* Mn2Pd3Ag4Au2 [C2/m], spins ferromagnetic: r2SCAN volume 16.2 Å³ per atom
* La2YScO6 [P-6m2], -3% uniaxial strain along [0001], other dimensions held: r2SCAN energy relative to the unstrained cell 20.04 meV/atom, uniaxial stress, positive in tension -10.82 GPa
* Ag4Mg5Tl [P4/mmm, tetragonal]: vdW-DF-cx (remark: doubtful: it includes the strain energy of another functional's geometry) formation energy -0.20 eV per atom
* ordered Pt3In0.5Al0.5 [P4/mmm, tetragonal]: PET-OMat-S (machine-learned potential) elastic constant C44 82.63 GPa, Poisson's ratio (Hill average) 0.350, longitudinal speed of sound in a polycrystal 4.045 km/s, transverse speed of sound in a polycrystal 1.941 km/s, elastic Debye temperature 258.8 K